reaction [Pd(H₂O)₄]²⁺ + C₂H₂N₃⁻ ⇌ [Pd(C₂H₃N₃)(OH)(H₂O)₂]⁺ + H₂O in aqueous solution, ligand, in any protonation state: 1,2,4-triazole by DLPNO-CCSD(T)/CBS//B3LYP-D4 plus ωB97M-V/SMD solvation with no outer waters (remark: the same calculation in ωB97M-V/SMD missed its lab check; the method's mean absolute error on like measurements is 9.5 log units) => log10 of the association constant at 25 °C 25.4
bare TiN(100) surface, reaction Ru(EtCp)2 → C14H17Ru* + H* (by C-H scission, on the surface's metal atoms; Ru(EtCp)2 = bis(ethylcyclopentadienyl)ruthenium) at a full inhibitor layer of pivalic acid (bound by tBuCOOH → C5H9O2* + ½ H2; 3.9 per nm²), 1.78 nm² cell, gas at 10 Pa by transition-state theory on optB88-vdW//r2SCAN+rVV10 (remark: not checked against measurements; from a constrained structure, not a true saddle; the reference layer relaxed to a lower form; with estimated vibrations) => log10 of the reactive sticking coefficient at 250 °C -27.6
isolated Co adatom on 2 ML of pseudomorphic Co on Cu(100) by transition-state theory on RPBE with PBEsol's prefactor (remark: not checked against measurements; the added element's arrangement is assumed) => Γ_hop per path in the easiest direction at 25 °C 3.2 s⁻¹, Γ_hop per path in the easiest direction at 100 °C 840 s⁻¹, Γ_hop per path in the easiest direction at 250 °C 490000 s⁻¹, Γ_hop per path in the easiest direction at 400 °C 1.7e+07 s⁻¹
CH₃CH₂CH₃ adsorbate on Mo₅Si₃(110), Si-terminated by detailed balance with unit sticking on r2SCAN+rVV10//rev-vdW-DF2 (remark: the same calculation in rev-vdW-DF2 missed its lab check on binding energies) => log10 k_des (s⁻¹) at 200 °C 11.7, log10 k_des (s⁻¹) at 300 °C 12.2, log10 k_des (s⁻¹) at 400 °C 12.5
reactant complex of the gas-phase oxidative addition WCp2 + Si2H6 → W(SiH3)2Cp2, triplet by r2SCAN-D4//ωB97X-D3(BJ) (remark: not checked against measurements; strong spin-orbit coupling is left out) => enthalpy change from the free reactants at 298 K -8.5 kJ mol⁻¹
beta-silicon nitride in P6₃/m, carbon at an interstitial site, charge +1, spin 1/2, about C1 symmetry, nucleus: Si with 4 N at 1.71 to 1.89 Å, 2.74 Å from the atom with the most spin by DD-PBE0 on HSE06 geometries => site spin magnetisation (Voronoi-cell integration) 0.021 electrons
clean (110) surface of molybdenum, C atom (in C10H14CuO4; bonded to H and 2 C, and to Mo of the surface) of the adsorbed product of the step Cu(acac)2 → Cu(acac)* + acac*, coverage 0.89 per nm² by PBEsol ΔSCF on r2SCAN+rVV10 geometries (remark: not checked against measurements; the product may have lower forms) => shift in C 1s core ionisation energy (binding energy plus adsorbate-free surface work function) relative to carbon attached to 4 H in CH₄ gas -1.82 eV
amorphous InGaZnO₄ surface with 6.9 OH groups per nm², band of the O-H stretch of OH bonded to two Zn (the lower in wavenumber of 2 such; one mode per cell), 1.2 nm² cell by PBEsol (remark: one small patch, and a learned potential made the glass) => average interatomic distance in the bonds that stretch 0.976 Å
O vacancy near the (112̄0)-oriented 4H-SiC/SiO₂ interface, 0.6 Å into the amorphous SiO2 from interface 2, at a site bonded to 1 C + 1 Si by HISS (remark: one site in one model; shallow levels aren't counted) => stable charge state at the VBM of 4H-SiC 1 e, equilibrium defect charge with EF aligned to the bottom of the conduction band of 4H-SiC 0.00 e
bare Ru(0001), RuO4 adsorbed on a full inhibitor layer of bis(dimethylamino)dimethylsilane (bound by SiMe2(NMe2)2 → SiC6H17N2* + ½ H2; 1.9 per nm²), 1.57 nm² cell by transition-state theory on optB88-vdW//r2SCAN+rVV10 (remark: not checked against measurements; the adsorbed precursor is ionized, so this holds only at about one per cell; with estimated vibrations) => activation energy of non-dissociative desorption at 250 °C (Arrhenius) 1.37 eV, log10 of the rate coefficient for molecular desorption in s⁻¹ at 150 °C -0.9, log10 of the rate coefficient for molecular desorption in s⁻¹ at 250 °C 2.2, log10 of the rate coefficient for molecular desorption in s⁻¹ at 350 °C 4.3
the reaction Ru(EtCp)* → Ru(cyclo[C(CHCH3)CHCHCHCH])* + H* on Al-terminated RuAl(100) by r2SCAN+rVV10//rev-vdW-DF2 (remark: the same calculation in rev-vdW-DF2 missed its lab check) => forward barrier Ea,fwd, referenced to the adsorbed reactant 1.41 eV
dissociation of adsorbed SiBrN(CH₃)₂ into SiN(CH₃)₂* and Br* on Si-terminated t-WSi₂(112) (tetragonal) by optB88-vdW//rev-vdW-DF2 (remark: the same calculation in rev-vdW-DF2 missed its lab check) => forward barrier Ea,fwd, referenced to the adsorbed reactant 0.28 eV
aqueous conversion of [Ti(C2O4)(OH)3(H2O)]⁻ (distorted octahedral, singlet, ligand bound by 2 carboxyl O) to [TiO(C2O4)(OH)(H2O)]⁻ (square pyramidal, singlet, ligand bound by 2 carboxyl O), balanced by liquid water; ligand, in any protonation state: oxalate by r2SCAN-D4/SMD//B3LYP-D4 with no outer waters (remark: not checked against measurements) => standard-state Gibbs free energy change (25 °C) 18.5 kJ mol⁻¹
amorphous oxide with a metal composition of In:Ga:Zn = 4:2:3, O atom (of those within 4 Å) whose 1s level changes most at an O vacancy (charge +2) by r2SCAN with half a core hole (remark: such values missed their lab check; a learned potential made the glass; some sites aren't minima in HSE06; some sites include a lasting rearrangement of the glass) => 16-site average of the O K-edge NEXAFS centroid shift with respect to the same atom in the defect-free cell -0.14 eV, minimum signed shift among 16 sites of the O K-edge NEXAFS centroid from that of the same atom in the defect-free cell -0.60 eV, defect-induced shift of the O K-edge XAS centroid for the same atom (highest of 16 sites) 0.43 eV, 1σ scatter of the O K-edge XAS center-of-gravity shift over 16 sites 0.25 eV
MoCl₃I···AlClI₂ product complex formed by gas-phase ligand exchange between MoCl₄ and AlI₃, triplet by ωB97X-D3(BJ) => Mo-Cl bond length (bond that breaks during the reaction) 2.57 Å, Mo-Cl Mayer bond order (bond broken by the reaction) 0.52, Al-I bond length (bond that breaks during the reaction) 4.39 Å, Al-I Mayer bond order (bond broken by the reaction) 0.00, r(Mo–I) for the bond made in the reaction 2.53 Å, MBO of the Mo–I bond that forms in the reaction 1.37
elementary step SiFCH₃* + * → CH₃* + SiF* on W(110) by rev-vdW-DF2 (remark: this method missed its lab check) => forward barrier Ea,fwd, referenced to the adsorbed reactant 0.34 eV
the reaction Ni(cyclo[CCHCHCHCH])(Cp)* → Ni(Cp)* + cyclo[CCHCHCHCH]* on Ni(111) by rev-vdW-DF2 (remark: this method puts whole depositions too far uphill) => reaction energy for separately adsorbed reactants and products 0.74 eV
α-cristobalite SiO₂(101) with a surface NH₂ density of 4.9 nm⁻², band of the symmetric Si-C stretch of CH3 bonded to Si (mixed with the bend of NH bonded to two Si; one mode per cell) at the reacting site after the step N-H* + SiMe3(NMe2) → N-SiMe3* + HNMe2, 1.6 nm² cell by r2SCAN+rVV10 (remark: such values missed their lab check in r2SCAN+rVV10; one of several forms of this termination; the product may have lower forms; less sure, as it couples to atoms that were held) => band position (harmonic approximation) 611 cm-1, harmonic freq. (deuterated, H → D) 542 cm-1
clean (111) surface of rhodium, surface Rh atom (bonded to 9 Rh, and to 2 C of the adsorbate; 0.2 Å above the adsorbate-free surface's top heavy atom) beside intact adsorbed dicobalt hexacarbonyl tert-butylacetylene, coverage 1.01 per nm² by PBEsol ΔSCF on r2SCAN+rVV10 geometries (remark: its lab check passed, but had no case like this; at best metastable, as a reacted form is lower) => Rh 3d5/2 XPS peak position on a Fermi-referenced binding-energy scale calibrated with one measured line 307.13 eV, rhodium 3d5/2 core-electron binding energy shift (ΔCEBE) from the same level in the substrate -0.09 eV
the reaction SiF4* → SiF3* + F* on Si/Ti-terminated Ti5Si3(0001) by RPBE//rev-vdW-DF2 (remark: the program warned about an electronic state; the barrier may be too low, as DFT didn't follow the whole path) => forward barrier Ea,fwd, referenced to the adsorbed reactant 0.08 eV, transition-state level on the energy profile, with the gas-phase reactant as zero -0.48 eV
Ge(100) slab with N surface coverage of 1.6 atoms per square nanometre, built from the bare p(2×2) surface with buckled dimers, removal of one surface atom as Ge(g), 1.28 nm² cell by HSE06//r2SCAN+rVV10 (remark: not checked against measurements; a rebuilt layer, which a real surface needn't reach; an upper bound) => energy cost of removal at the easiest site found, with any ligands abstracted from the surface 4.47 eV
amorphous Ga-Zn mixed oxide with a molar Ga-to-Zn ratio of 1:1, Ga atom (neighbours O at 1.83, 1.83, 1.86 and 1.87 Å; nearest metal Zn at 3.12 Å; 4.72 Å from the defect) at an O vacancy (charge +1; the missing O was bonded to 2 Ga and 2 Zn; nearest metals Ga at 1.9 Å, Zn at 1.9 Å, Zn at 2.5 Å, Zn at 3.0 Å and Ga at 3.1 Å) by HSE06 on r2SCAN geometries (remark: not checked against measurements; a learned potential made the glass; this method's Ga and In couplings were 30 to 70% too small in two measured radicals; the isotropic part lacks core polarization; this form is never the stable one in HSE06) => ⁶⁹Ga isotropic hyperfine coupling constant 129 MHz, gallium-69 principal hyperfine value of least magnitude 124 MHz, intermediate-magnitude principal value of the ⁶⁹Ga hyperfine tensor 124 MHz, largest-magnitude principal value of the ⁶⁹Ga hyperfine tensor 139 MHz
cleavage of the Si–N bond of Si(NH₂)₂-NH in cyclic Si(NH₂)₂NH(SiH₂NH)₂, a cluster model for silicon nitride, by aqueous HF₂⁻, 3 further explicit waters, etchant at 1 mol/L, associative path by PBE0-D3(BJ)/SMD//B3LYP-D4 (remark: this method missed its lab check; the change with temperature is unreliable; ωB97M-V's Si-N barriers are far below those from measured etch rates) => log10 of the Eyring rate constant per bond (s⁻¹) at 80 °C and 1 M etchant 4.5
the reaction P2* → 2 P* on Si-terminated MnP-type RhSi(011) (axes b < a < c) by rev-vdW-DF2 (remark: not checked against measurements) => reaction energy for separately adsorbed reactants and products -0.11 eV
a single Mo adatom on Ta(110) with Sn in a quarter of its top layer by transition-state theory on PBEsol with r2SCAN+rVV10's prefactor (remark: not checked against measurements; the added element's arrangement is assumed) => Γ_hop per path in the easiest direction at 25 °C 3.8e-15 s⁻¹, Γ_hop per path in the easiest direction at 100 °C 1.2e-09 s⁻¹, Γ_hop per path in the easiest direction at 250 °C 0.0022 s⁻¹, Γ_hop per path in the easiest direction at 400 °C 6.6 s⁻¹
F adsorbed on clean GaN(101̄0), coverage 6.1 nm⁻², 0.99 nm² cell by r2SCAN+rVV10 (remark: a rebuilt layer, which a real surface needn't reach) => mean Bader charge before modification of surface Ga bonded to 1 F of the added atoms 1.62 e, post-modification mean Bader charge of surface Ga bound to 1 added F 1.76 e, mean interatomic distance, prior to modification, along the Ga–N back bonds that stay intact, for surface Ga binding 1 added F 1.909 Å, mean bond distance from surface Ga carrying 1 added F to its back-bonded N neighbours, intact bonds, after modification 1.913 Å
bare Co(0001), bis(ethylcyclopentadienyl)ruthenium adsorbed on a full inhibitor layer of butanethiol (bound by BuSH → C4H9S* + ½ H2; 6.1 per nm²), less one molecule per cell,, 1.47 nm² cell by transition-state theory on optB88-vdW//r2SCAN+rVV10 (remark: not checked against measurements; with estimated vibrations) => log10 of the rate coefficient for molecular desorption in s⁻¹ at 150 °C 10.6, log10 of the rate coefficient for molecular desorption in s⁻¹ at 250 °C 12.1, log10 of the rate coefficient for molecular desorption in s⁻¹ at 350 °C 13.1
cluster of 4 Ag atoms on the bare TiC(100) surface, unreacted with the surface by PBEsol (remark: the same calculation in r2SCAN+rVV10 missed its lab check) => energy of the heaped or upright form less the flat-lying form -0.05 eV
an O vacancy in amorphous In-Ga oxide (In:Ga = 1:1), 180-atom sample no. 2 by HSE06 + transition-state theory with r2SCAN prefactors (remark: a learned potential made the glass; not checked against measurements; corrected for the glass's own relaxation) => log10(D [cm²/s]) (q = +2, T = 100 °C) -17.6, log10(D [cm²/s]) (q = +2, T = 200 °C) -14.2, log10(D [cm²/s]) (q = +2, T = 300 °C) -12.0, log10(D [cm²/s]) (q = +2, T = 400 °C) -10.5
phosphorus–nickel neutral-atom pair in isolation, lowest electronic state found, relative to the separate atoms by scalar-relativistic r2SCAN (remark: not checked against measurements) => interatomic potential energy U(r) at r = 0.5 Å 812.2 eV, interatomic potential energy U(r) at r = 0.6 Å 469.1 eV, interatomic potential energy U(r) at r = 0.7 Å 270.2 eV, interatomic potential energy U(r) at r = 0.8 Å 151.9 eV, interatomic potential energy U(r) at r = 0.9 Å 87.32 eV, interatomic potential energy U(r) at r = 1 Å 51.58 eV
FeB-type TiSi(010) with 7.7 F/nm² at its interface with another FeB-type TiSi(010), listed from the bottom up, close-packed rows parallel by RPBE (remark: the same calculation in r2SCAN missed its lab check; an idealized interface) => separation energy per unit area at the weakest plane 0.73 J/m2
interstitial O in a stack of monoclinic HfO2(010) between W(110) electrodes with 5.6 more O per nm², 1.5 Å from the electrode's outer plane at interface 1, 9.4×10¹³ per cm² by PBEsol (remark: one site in one model; not checked against measurements) => ΔEf at the gate-electrode Fermi level, O₂ molecules as reference -4.00 eV